Calculated properties

Q: What does r2SCAN give for LaYRh4In2 [P-6m2]?
A: The elastic tensor component C11 is 171 GPa, the elastic tensor component C12 is 95.4 GPa, the elastic tensor component C13 is 85.1 GPa, the elastic tensor component C33 is 134 GPa and the elastic tensor component C44 is 29.6 GPa.